2H-Si0.5Ge0.5
functional: r²SCAN+SOC
average volume per atom: 21.4 Å^3/atom

TaMo3As4 in Fmm2
functional: SevenNet-l3i5 (machine-learned potential)
average volume per atom: 16.7 Å^3/atom